| Crystal | Space group | Method | Remark | Bulk modulus [GPa] | expt. |
|---|---|---|---|---|---|
| Y2GeHfO7 | Cm | r2SCAN meta-GGA | - | 116 | - |
| CdCl2-type NiCl2 | R-3m | r2SCAN+rVV10 | - | 32 | bulk modulus 25.3 GPa |
| cubic BaTiO3 | Pm-3m | DFT (PBE) | - | 163 | bulk modulus 200 GPa (cubic perovskite) |
| HgCd3S2Se2 | Pmm2 | DFT (PBEsol) | - | 57 | - |
| Cr4Sn2CN | P-3m1 | PET-OMat-S (machine-learned potential) | - | 114 | - |
| AuCu3-type YTl3 | Pm-3m | r2SCAN meta-GGA | - | 54 | - |
| Cr4C3N | Pm-3m | PET-OMat-S (machine-learned potential) | not the ground state | 217 | - |
| PbSi9 | I-4 | DFT (PBE) | - | 78 | - |